Simulation summary

Within ωB97M-V/SMD//B3LYP-D4 with no outer waters, the Cd(C10H12N2O8)(H2O)²⁻ ion in water solution (distorted pentagonal bipyramidal, singlet, ligand bound by 2 amine N and 4 carboxyl O; ligand, in any protonation state: ethylenediaminetetraacetate) is found to have an intrinsic atomic orbital (IAO) charge of the Cd atom of 1.54 e, an intrinsic atomic orbital charge on the ethylenediaminetetraacetate ligand of -3.57 e, a net IAO charge on the coordinated water molecule of 0.03 e and an IAO charge on the most positive H of 0.423 e.